Simulation summary

Calculations on Nb4Ga2BC (P-31m) with optB86b-vdW (remark: doubtful: it includes the strain energy of another functional's geometry) yield a ΔH$_{mix}$ relative to Nb$_{2}$GaC (P63/mmc) and Nb$_{2}$GaB (P63/mmc) of -15.91 meV/atom.

Calculations on Ga$_{6}$Nb$_{12}$BC$_{5}$ (P$\bar{3}$1m, No. 162) with revTPSS (remark: doubtful: it includes the strain energy of another functional's geometry) yield a ΔH$_{mix}$ relative to Nb$_{2}$GaC (P63/mmc) and Nb$_{2}$GaB (P63/mmc) of -7.831 meV/atom.